DFT results

- triclinic Ta2Hf3S2Se8 (P1), substitutional iodine on the selenium site (I_Se) (site 1 of 8), sublattice concentration 1/16: r²SCAN+D3(BJ) N(E) within ~0.4 eV of EF 0.226 states/eV per atom
- trigonal ordered Sn0.25Si0.25Ge0.5 (P3m1), substitutional manganese on the silicon site (Mn_Si) (next to 1 Ge and 3 Si), sublattice concentration 1/8: GGA-PBEsol (remark: doubtful) N(E) within ~0.4 eV of EF 0.239 states/eV per atom
- CsCl-type PdSc, substitutional gold on the palladium site (Au_Pd), sublattice concentration 1/16: r²SCAN N(E) within ~0.4 eV of EF 0.644 states/eV per atom
- Ge3SiC (Cm): HSE N(E) within ~0.4 eV of EF 0.019 states/eV per atom